Simulation summary

the aqueous conversion of [MoO(HO2)(O2)2(H2O)]⁻ (roughly pentagonal bipyramidal, singlet, ligand bound by 5 O, protonated at O) to [MoO(HO2)(O2)2]⁻ (pentagonal pyramidal, singlet, ligand bound by 5 O, protonated at O) (balanced by liquid water; ligand, in any protonation state: peroxide) was studied in r2SCAN-D4/SMD//B3LYP-D4 with no outer waters (remark: not checked against measurements), where its change in standard Gibbs free energy at 25 °C equals -6.0 kJ/mol.
Within rev-vdW-DF2//r2SCAN+rVV10, the reaction La(py)* + 3 F* → La vacancy + LaF3(py)(g) (py = pyridine) at a top La atom (originally bonded to 9 F) on (0001) LaF₃ surface (1.33 nm² supercell) (remark: not checked against measurements) is found to have a desorption energy of the volatile etch product of 5.13 eV.
Er-substituted polar orthorhombic ZrO₂ with Er on 6.25% of cation sites and 1.56% of the O sites vacant to compensate it ((001) film, in-plane biaxial strain 0%, a single quasi-random Zr₃₀Er₂O₆₃ configuration) was studied in r2SCAN+rVV10, where its ⟨Z*⟩ of Er equals 3.94 e, its ⟨Z*⟩ of Zr equals 5.34 e and its ⟨Z*⟩ of O equals -2.67 e.
Within DFT-r2SCAN, monoclinic (P21/c) Hf0.5Zr0.5O2 with Y on 6.25% of the cation sites and compensating vacancies on 1.56% of the O sites (clamped to the polar phase's (001) plane at 0% biaxial strain, in its own lowest orientation, one quasi-random Hf15Zr15Y2O63 cell) (remark: not checked against measurements) is found to have a smallest pseudocubic lattice constant of 5.067 Å, an intermediate axis length of the pseudocubic unit cell of 5.278 Å and a longest pseudocubic lattice constant of 5.324 Å.
Within rev-vdW-DF2, CH₃F* → CH₃* + F* on Rh(111) (remark: not checked against measurements) is found to have a ΔE_rxn (species adsorbed separately) of -0.42 eV.
the elementary step *PF → *F + *P on the Si-terminated (110) surface of Mo₃Si was studied in r2SCAN+rVV10//rev-vdW-DF2 (remark: the same calculation in rev-vdW-DF2 missed its lab check), where its activation barrier relative to the adsorbed reactant equals 0.04 eV.
Within r2SCAN on HSE06 geometries, a pair made of a missing O atom and a C atom occupying a N lattice site (VO–CN) in sinoite (disilicon dinitride oxide) (charge 0, spin 1/2, about C1 symmetry, nucleus: O with 2 Si at 1.63 Å, 2.89 Å from the atom with the most spin) is found to have a ¹⁷O quadrupolar coupling constant C_Q of -5.23 MHz and a Voronoi spin population of the atom of 0.017 electrons.
a nanosheet of MoS₂ with 5 layers arranged as AbA BcB AbA CaC AcA (anion positions in capital letters, lowest atomic plane first) was studied in rev-vdW-DF2 (remark: not checked against measurements), where its lattice constant (fixed at the monolayer value) equals 3.163 Å, its interlayer binding energy per interface equals 22.69 meV/Å^2, its out-of-plane potential difference (top minus bottom, in vacuum) equals 63.0 mV and its out-of-plane polarization P_2D (positive upward) equals 0.558 pC/m.
W at the Σ19 (116)[1-10] symmetric tilt grain boundary in bcc Mo (substituting for Mo, 3.27 solute atoms per nm²) was studied in r2SCAN + Landauer transport (remark: this method missed its lab check on pure metals' clean boundaries; the solute hardly binds there; the solute's site lies off the boundary plane; may not be converged), where its impurity-induced excess boundary resistance (resistance × area) equals 0.010 fΩ m², its specific resistance equals 0.861 fΩ m², its mean reflection coefficient for electrons equals 51.6 % and its specific Landauer conductance (per unit area) equals 0.5993 ×10¹⁵ S/m².
cobalt metal (Fm-3m, no. 225) was studied in RPBE on rescaled PBEsol geometries (remark: not checked against measurements), where its ballistic conductance per cross-sectional area of the bulk crystal for [110] transport at 300 K equals 1.59 ×10¹⁵ S/m².
Within B2GP-PLYP-D3(BJ)//ωB97X-D3(BJ), the gas-phase dissociative ionization e⁻ + GeCl4(NHMe2) → GeCl4 + HNMe2⁺ + 2 e⁻ (remark: not checked against measurements) is found to have a thermodynamic threshold (T = 0 K) of 8.54 eV.
Within rev-vdW-DF2, SiH₃ adsorbed at the Ru/Si-terminated (110) face of CsCl-type RuSi (remark: this method missed its lab check) is found to have a formation energy relative to SiH₄(g) and H₂(g) of -1.34 eV.
the gas-phase reaction GaCl2(OtBu) → GaCl(OtBu) + Cl was studied in ωB97M(2)//PBE0-D3(BJ) (remark: not checked against measurements), where its enthalpy of bond dissociation at 298 K equals 410.8 kJ/mol.
An O atom (of a hydroxyl; neighbours Zn at 2.11 Å (which has 3 O), In at 2.16 Å (5 O), Ga at 2.28 Å (5 O); H at 0.965 Å; 0.97 Å from the defect) at interstitial H (charge -1; as a hydroxyl; nearest metals Zn at 2.6 Å, In at 2.7 Å, Ga at 2.7 Å, Zn at 2.8 Å and Ga at 2.9 Å) in InGaZnO₄ in a low-density amorphous state at 4.75 g/cm³ was studied in DFT-r2SCAN (remark: not checked against measurements; a learned potential made the glass; metals trap two of the electrons, and in HSE06 such forms are almost never as stable as charge +1; includes a lasting rearrangement of the glass; without the cell's charged background, about 0.2 eV higher per unit of positive charge; with the core hole its sign may differ), where its initial-state ΔBE(O 1s) vs. the O mean in the defect-free film equals 0.76 eV and its initial-state O 1s core-level binding energy shift relative to the same atom in the defect-free structure equals 1.04 eV.
Pca2₁ Hf₀.₅Zr₀.₅O₂ with 6.25% Si on the cation sites (polar-phase (111) in-plane lattice, ε_∥ = 0%, this phase in its lowest-energy epitaxial orientation, single quasirandom Hf₁₅Zr₁₅Si₂O₆₄ supercell) was studied in DFT (LDA) (remark: not checked against measurements), where its energy relative to the polar o-phase (Pca2_1) film equals 0.0 meV per formula unit.
Within ωB97X-D3(BJ), gaseous MnOF2⁺ (triplet, cation of: difluorooxomanganese) is found to have a zero-point vibrational energy of 0.188 eV.